hybrid DFT (HSE06) run on In3CrF6 (space group Fm-3m) finished: calculated least direct gap = 2.78 eV
hybrid DFT (HSE06) run on Tl3Nd2TbTe6 (space group C2/m) (remark: 4f levels left out) finished: calculated least direct gap = 1.76 eV, calculated band gap with spin-orbit coupling = 0.82 eV, calculated least direct gap with spin-orbit coupling = 1.57 eV
DFT (r2SCAN) run on Gd2Te4O11 (space group C2/c) finished: calculated least direct gap = 3.95 eV, calculated band gap with spin-orbit coupling = 3.78 eV
hybrid DFT (HSE06) run on C10H11ClCuN4O (space group P-1) finished: calculated least direct gap = 3.40 eV
hybrid DFT (HSE06) run on CaZnPF (space group P4/nmm) finished: calculated least direct gap = 2.10 eV, calculated band gap with spin-orbit coupling = 2.09 eV
DFT (r2SCAN) run on Na3ReO4(OH)2 (space group P21/m) finished: calculated least direct gap = 3.22 eV, calculated band gap with spin-orbit coupling = 3.16 eV
hybrid DFT (HSE06) run on C11H15N3O3S (space group P-1) finished: calculated least direct gap = 4.24 eV, calculated band gap with spin-orbit coupling = 4.06 eV
hybrid DFT (HSE06) run on C12H8O3S (space group P-1) finished: calculated least direct gap = 4.08 eV, calculated band gap with spin-orbit coupling = 4.07 eV
hybrid DFT (HSE06) run on NH4TiOF3 (space group Pma2) finished: calculated least direct gap = 4.57 eV, calculated band gap with spin-orbit coupling = 4.55 eV
hybrid DFT (HSE06) run on MnSeO4 (space group Pmn21) finished: calculated least direct gap = 4.21 eV
hybrid DFT (HSE06) run on ZnTeO4 (space group C2/c) finished: calculated least direct gap = 3.50 eV, calculated band gap with spin-orbit coupling = 3.47 eV, calculated least direct gap with spin-orbit coupling = 3.50 eV
r2SCAN+rVV10 run on chalcanthite (CuSO4·5H2O) finished: calculated least direct gap = 1.61 eV